[ωB97M-V//PBE0-D3(BJ)] gas-phase reaction SiHCl3 + H2O → SiHCl2(OH) + HCl: ΔH(298 K) of reaction = -17.9 kJ mol⁻¹, ΔG (298 K, 1 bar) = -19 kJ mol⁻¹, ΔG (500 K, 1 bar) = -21 kJ mol⁻¹, ΔG (700 K, 1 bar) = -22 kJ mol⁻¹
[scalar-relativistic PBE0] pair of neutral Pd and Te atoms in vacuum, state: lowest found, energy reference: free atoms (remark: not checked against measurements): interaction energy at a separation of 1.4 Å = 43.94 eV, interaction energy at a separation of 1.5 Å = 26.99 eV, interaction energy at a separation of 1.6 Å = 16.06 eV, interaction energy at a separation of 1.8 Å = 4.414 eV, interaction energy at a separation of 2 Å = -0.315 eV, interaction energy at a separation of 2.2 Å = -1.990 eV